First-principles data

1. Na4 O12 Si3 Zr2 (R-3c): r2SCAN electron DOS mass mde 0.56 m₀, NC (300 K) 1.1e+19 cm⁻³, energy distance from the lowest conduction band to the next 0.07 eV, mh* 2.3 m₀, density-of-states mass md* for holes 2.5 m₀, effective density of states for holes at T = 300 K 9.9e+19 cm⁻³
2. Na3 Ni1 O6 Tl2 (C2/m): r2SCAN+U Vzz(Tl) 13.6 ×10²¹ V/m², η of the EFG at Tl 0.81, Vzz(Ni) 5.03 ×10²¹ V/m², η of the EFG at Ni 0.03, Ni quadrupolar coupling constant CQ (absolute value) 19.7 MHz, maximum nickel nuclear quadrupole resonance (NQR) frequency 9.86 MHz
3. C8H16CuN6O7 (P-1): r2SCAN+rVV10 formation energy -0.50 eV atom⁻¹
4. KBaSiO3(OH) (P21): r2SCAN CBM effective mass 0.49 m₀
5. Ag2 Cr1 Fe1 O4 (P-3m1): r2SCAN+U formation energy relative to the convex hull 2 meV atom⁻¹, crystal density 6.57 g/cm^3
6. Cr4Ga2CN (P-3m1): r2SCAN Vzz(N) 0.52 ×10²¹ V/m², η of the EFG at N 0.07, N quadrupolar coupling constant CQ (absolute value) 0.259 MHz, maximum nitrogen nuclear quadrupole resonance (NQR) frequency 0.199 MHz
7. Al1 Mg30 O32 Zn1 (P4/mmm): r2SCAN average atomic basin volume of magnesium from Bader analysis 4.5 Å3, average atomic basin volume of zinc from Bader analysis 10.8 Å3, average atomic basin volume of aluminum from Bader analysis 3.3 Å3, average atomic basin volume of oxygen from Bader analysis 14.1 Å3
8. SrCo2(PO4)2 (P-1): r2SCAN+U pressure derivative of the band gap -27.7 meV/GPa, calculated hydrostatic deformation potential of the gap (dE_g/dlnV) 2.29 eV, calculated logarithmic volume derivative of the minimum direct bandgap 2.29 eV, volume scaling exponent of the magnetic moment 0.01, bulk modulus 82.7 GPa
9. BaSr2VF8 (P2/m): r2SCAN+U shifted to the HSE06 gap direct-transition absorption onset at α = 1 × 10⁴ cm⁻¹ 5.87 eV, calculated E_onset − Eg 2.36 eV, direct-transition absorption onset at α = 10 × 10⁴ cm⁻¹ 9.17 eV, α_direct at λ = 589 nm 0.00 per μm, maximum theoretical PV efficiency for a 0.5-micrometer-thick absorber (direct absorption only) 0.0 %
10. In3 Sc5 Sr1 (P63/mcm): r2SCAN formation energy -0.36 eV atom⁻¹
11. Co4 Sc3 Ti1 (P4/mmm): r2SCAN real permittivity ε′ at 633 nm 13, imaginary dielectric function ε2(633 nm) 17
12. C8H8N18O8 (P-1): r2SCAN with spin–orbit coupling r2SCAN band gap with spin-orbit coupling 1.90 eV
13. Ca1 Ni9 Zr2 (R-3m): r2SCAN with spin–orbit coupling orbital moment of Zr for c-axis magnetisation -0.004 Bohr magnetons, m_orb(Zr) for M ∥ a -0.003 Bohr magnetons
14. Ba2 S8 Ti3 (C2/m): r2SCAN+rVV10 Vzz(Ba) -13.8 ×10²¹ V/m², η of the EFG at Ba 0.24, Ba quadrupolar coupling constant CQ (absolute value) 79.0 MHz, maximum barium nuclear quadrupole resonance (NQR) frequency 39.9 MHz
15. Cr1 Ge2 La6 S14 (P1): r2SCAN elastic tensor component C45 1.4 GPa, elastic tensor component C46 -1.8 GPa, elastic tensor component C56 0.3 GPa
16. O8 P2 Sr1 Te1 (P21/c): r2SCAN energy separation between the two highest valence bands 0.00 eV
17. Ge1 S2 Se2 Sr2 (Ama2): r2SCAN+rVV10 shifted to the HSE06 gap direct-transition absorption onset at α = 1 × 10⁴ cm⁻¹ 3.79 eV, calculated E_onset − Eg 0.58 eV, direct-transition absorption onset at α = 10 × 10⁴ cm⁻¹ 3.96 eV, α_direct at λ = 589 nm 0.00 per μm, maximum theoretical PV efficiency for a 0.5-micrometer-thick absorber (direct absorption only) 0.4 %
18. ZrNi5Zn7 (Imm2): r2SCAN real permittivity ε′ at 633 nm -5.9, imaginary dielectric function ε2(633 nm) 20
19. Al2 Ba1 Mg1 Zn4 (R-3m): r2SCAN bandwidth of hyperbolic dispersion 0.00 eV, average imaginary part of the interband relative permittivity (800–2500 nm) 39
20. Ca13 Ir2 (P-1): r2SCAN elastic tensor component C24 -0.6 GPa, elastic tensor component C25 -1.0 GPa, elastic tensor component C26 -2.2 GPa, elastic tensor component C34 0.0 GPa, elastic tensor component C35 1.5 GPa, elastic tensor component C36 1.1 GPa
21. Ir5 Mo1 (Cmmm): r2SCAN 4d-projected electron count per Mo site in the occupied bands 5.1, occupied Mo 4d band centre relative to EF -3.85 eV, 5d-projected electron count per Ir site in the occupied bands 7.8, occupied Ir 5d band centre relative to EF -3.82 eV
22. Nd3 O7 Ta1 (C2221): r2SCAN shifted to the HSE06 gap (remark: 4f levels left out) direct-transition absorption onset at α = 1 × 10⁴ cm⁻¹ 5.50 eV, calculated E_onset − Eg 0.36 eV, direct-transition absorption onset at α = 10 × 10⁴ cm⁻¹ 5.89 eV, α_direct at λ = 589 nm 0.00 per μm, maximum theoretical PV efficiency for a 0.5-micrometer-thick absorber (direct absorption only) 0.0 %
23. LiMnPO4 (Cmcm): r2SCAN+U mh* (∥ a) 3.1 m₀, mh* (∥ b) 6.9 m₀, m*h,∥c 8.5 m₀
24. Ba3Al2Ge2 (C2/m): r2SCAN DOS at EF 0.48 per eV per atom